{"compound": "gaseous CHFI2⁻", "system": "doublet, anion of: fluorodiiodomethane", "method": "ωB97X-D3(BJ)", "maximum F–C–I valence angle [deg]": 110, "minimum bond angle θ(H–C–I) [deg]": 95, "maximum H–C–I valence angle [deg]": 108, "I–C–I angle [deg]": 122}